Simulation summary

r2SCAN meta-GGA gives a Ga atom (bonded to 4 O at 1.81 to 1.90 Å) in amorphous InGaZnO4 of low density (5.53 g/cm³) (defect-free, quenched sample 4) (remark: such values missed their lab check; a learned potential made the glass) a C_Q (e²qQ/h) of ⁷¹Ga of 15.2 MHz and an EFG asymmetry parameter η of 0.87.